Calculated properties

Task: estimate the rev-vdW-DF2 result for SnC2N2Se2 (space group P-1).
Answer: mean electron effective mass 1.18 electron masses

Task: estimate the r²SCAN+rVV10 result for C34H16 (space group P21/c) ((001) plane strained biaxially by -0.75%).
Answer: mean electron effective mass 1.21 electron masses

Q: What does DFT-LDA give for NaNCO (space group Cm) (lattice parameters set to AgNCO values)?
A: The mean electron effective mass is 0.67 electron masses.

Task: estimate the r²SCAN result for Na2Li2CaBi2 (space group R-3m).
Answer: mean electron effective mass 0.09 electron masses

Q: What does mBJ give for monoclinic HfO2 (space group P21/c) (-2.25% biaxial strain in the (001) plane, other dimensions held)?
A: The mean electron effective mass is 1.22 electron masses.

Task: estimate the DFT-LDA result for Li2Ge2Se3 (space group C2/m).
Answer: mean electron effective mass 0.28 electron masses

Q: What does PBEsol+U+D4 give for Zn2TeSe (space group P-4m2)?
A: The mean electron effective mass is 0.09 electron masses.

Task: estimate the r²SCAN result for C10H8ClNO2S (space group P-1) (remark: doubtful).
Answer: mean electron effective mass 3.94 electron masses